Calculated properties

| Crystal | System | Method | Remark | log10 of the equilibrium fractional coverage by the intact molecule at 250 °C, ignoring reactions |
|---|---|---|---|---|
| bare Mo(110) surface | MoCl5 adsorbed, 1.12 nm² surface unit cell, gas-phase pressure of 10 Pa | transition-state theory on optB88-vdW//r2SCAN+rVV10 | not checked against measurements; a lower, reacted state exists; its electronic state is in doubt | 0.0 |
| bare Cu(111) surface | HfCl4 adsorbed on a full inhibitor layer of CF3COOH (bound by CF3COOH → C2O2F3* + ½ H2; 6.1 per nm²), less one molecule per cell,, 1.48 nm² surface unit cell, gas-phase pressure of 10 Pa | transition-state theory on optB88-vdW//r2SCAN+rVV10 | not checked against measurements; it binds more strongly between the inhibitors; rates may be too high at low temperature; with estimated vibrations | -5.8 |